DFT results

## Al<sub>3</sub>N<sub>2</sub>P (I-4m2), neutral aluminum vacancy (next to 4 N), 54-atom supercell, referenced to the pure elements
TM results
remark: doubtful: it includes the strain energy of another functional's geometry
defect formation energy: 4.8 eV

## Sc<sub>4</sub>Y<sub>3</sub>N<sub>7</sub> (R-3m), neutral scandium antisite on the yttrium site (site 2 of 2), 42-atom supercell, referenced to the pure elements
r2SCAN+D3(BJ) results
defect formation energy: -0.4 eV

## Pt5Se9Te (P1), neutral Se vacancy (site 2 of 9), 30-atom cell, from the pure elements
MACE-MPA-0 (machine-learned potential) results
remark: doubtful: it includes the strain energy of another functional's geometry
defect formation energy: 1.5 eV

## ordered Ga<sub>0.5</sub>Al<sub>0.5</sub>P<sub>0.875</sub>As<sub>0.125</sub> (R3m), neutral aluminum antisite on the gallium site (site 3 of 4), 48-atom supercell, referenced to the pure elements
LDA results
remark: doubtful: it includes the strain energy of another functional's geometry
defect formation energy: -0.4 eV

## Mg4Au2Zn (R-3m), neutral Au-on-Mg antisite (11-fold site), 28-atom cell, from the pure elements
GGA-PBEsol results
defect formation energy: 0.2 eV

## Ca2Pd3AuSi4 (P-4m2), neutral Pd-on-Ca antisite, 30-atom cell, from the pure elements
r²SCAN results
remark: doubtful: it includes the strain energy of another functional's geometry
defect formation energy: 2.4 eV

## Al<sub>4</sub>TaTi (Cmcm), neutral nitrogen interstitial defect, 36-atom supercell, referenced to the pure elements
r²SCAN results
defect formation energy: -0.7 eV

## InAu<sub>4</sub>Sb (P2/c), neutral indium antisite on the antimony site, 24-atom supercell, referenced to the pure elements
LDA results
remark: doubtful: it includes the strain energy of another functional's geometry
defect formation energy: -0.5 eV